DFT (r2SCAN) predicts that LaMgAu4Zn2 [R-3m] has a perceptual lightness L* of 84, a CIELAB red-green coordinate a* of 4, a CIELAB b* (+ yellow, − blue) of 2 and a CIELAB chroma C* of 5.
DFT (r2SCAN) gives La2Rh3RuSb4 [P-4m2] a perceptual lightness L* of 74, a CIELAB red-green coordinate a* of 1, a CIELAB b* (+ yellow, − blue) of 8 and a CIELAB chroma C* of 8.
DFT (r2SCAN) predicts that Au4Ga4Sr3 [Immm] has a perceptual lightness L* of 86, a CIELAB red-green coordinate a* of -1, a CIELAB b* (+ yellow, − blue) of 7 and a CIELAB chroma C* of 7.
DFT (r2SCAN) gives AuCaGe [Imm2] a perceptual lightness L* of 76, a CIELAB red-green coordinate a* of -2, a CIELAB b* (+ yellow, − blue) of -2 and a CIELAB chroma C* of 3.
DFT (r2SCAN) predicts that TiVW2 [Immm] has a perceptual lightness L* of 78, a CIELAB red-green coordinate a* of 1, a CIELAB b* (+ yellow, − blue) of 2 and a CIELAB chroma C* of 2.
DFT (r2SCAN) predicts that LaNiSn [P-62m] has a perceptual lightness L* of 77, a CIELAB red-green coordinate a* of 1, a CIELAB b* (+ yellow, − blue) of -3 and a CIELAB chroma C* of 3.
DFT (r2SCAN) gives MgZrSb [I4/mmm] a perceptual lightness L* of 68, a CIELAB red-green coordinate a* of -6, a CIELAB b* (+ yellow, − blue) of -2 and a CIELAB chroma C* of 6.
DFT (r2SCAN) predicts that NbSnTiZn [Pmmm] has a perceptual lightness L* of 75, a CIELAB red-green coordinate a* of 1, a CIELAB b* (+ yellow, − blue) of 3 and a CIELAB chroma C* of 3.
DFT (r2SCAN) predicts that P2Pd4SnSr [P4/mmm] has a perceptual lightness L* of 74, a CIELAB red-green coordinate a* of 9, a CIELAB b* (+ yellow, − blue) of 7 and a CIELAB chroma C* of 12.
DFT (r2SCAN) gives NbNi4Rh [F-43m] a perceptual lightness L* of 84, a CIELAB red-green coordinate a* of 1, a CIELAB b* (+ yellow, − blue) of 0.00 and a CIELAB chroma C* of 1.
DFT (r2SCAN) predicts that CSi2Sr2Tc2 [C2/m] has a perceptual lightness L* of 72, a CIELAB red-green coordinate a* of -1, a CIELAB b* (+ yellow, − blue) of 4 and a CIELAB chroma C* of 4.
DFT (r2SCAN) gives C2Nb4PS [P-6m2] a perceptual lightness L* of 75, a CIELAB red-green coordinate a* of 1, a CIELAB b* (+ yellow, − blue) of 4 and a CIELAB chroma C* of 4.
DFT (r2SCAN) gives Y2NiIr2 [C2/c] a perceptual lightness L* of 78, a CIELAB red-green coordinate a* of -1, a CIELAB b* (+ yellow, − blue) of 3 and a CIELAB chroma C* of 4.
DFT (r2SCAN) gives ScNiRuIn [F-43m] a perceptual lightness L* of 74, a CIELAB red-green coordinate a* of 2, a CIELAB b* (+ yellow, − blue) of -4 and a CIELAB chroma C* of 4.
DFT (r2SCAN) predicts that In4Ni3 [C2/m] has a perceptual lightness L* of 76, a CIELAB red-green coordinate a* of 6, a CIELAB b* (+ yellow, − blue) of 0.00 and a CIELAB chroma C* of 6.
r2SCAN+rVV10 predicts that Au2BiCa2 [P4/mbm] has a perceptual lightness L* of 84, a CIELAB red-green coordinate a* of -1, a CIELAB b* (+ yellow, − blue) of 18 and a CIELAB chroma C* of 18.
r2SCAN+rVV10 predicts that CsHgPo [Immm] has a perceptual lightness L* of 60, a CIELAB red-green coordinate a* of 4, a CIELAB b* (+ yellow, − blue) of -6 and a CIELAB chroma C* of 7.
DFT (r2SCAN) predicts that C5Ni2Sc4 [Pmm2] has a perceptual lightness L* of 73, a CIELAB red-green coordinate a* of -1, a CIELAB b* (+ yellow, − blue) of 7 and a CIELAB chroma C* of 7.
DFT (r2SCAN) predicts that CuPd2Ta [I4/mmm] has a perceptual lightness L* of 77, a CIELAB red-green coordinate a* of -1, a CIELAB b* (+ yellow, − blue) of 0.00 and a CIELAB chroma C* of 1.
DFT (r2SCAN) predicts that AlW3 [Cmcm] has a perceptual lightness L* of 79, a CIELAB red-green coordinate a* of 0.00, a CIELAB b* (+ yellow, − blue) of 2 and a CIELAB chroma C* of 2.
DFT (r2SCAN) gives CSe4Y5 [I4/mmm] a perceptual lightness L* of 58, a CIELAB red-green coordinate a* of -1, a CIELAB b* (+ yellow, − blue) of 8 and a CIELAB chroma C* of 8.
DFT (r2SCAN) predicts that In7Pt3 [Im-3m] has a perceptual lightness L* of 82, a CIELAB red-green coordinate a* of -1, a CIELAB b* (+ yellow, − blue) of 2 and a CIELAB chroma C* of 2.
DFT (r2SCAN) gives RuYZr [P-62m] a perceptual lightness L* of 79, a CIELAB red-green coordinate a* of 0.00, a CIELAB b* (+ yellow, − blue) of 1 and a CIELAB chroma C* of 1.
DFT (r2SCAN) gives AuScZn2 [Fm-3m] a perceptual lightness L* of 77, a CIELAB red-green coordinate a* of 1, a CIELAB b* (+ yellow, − blue) of 16 and a CIELAB chroma C* of 16.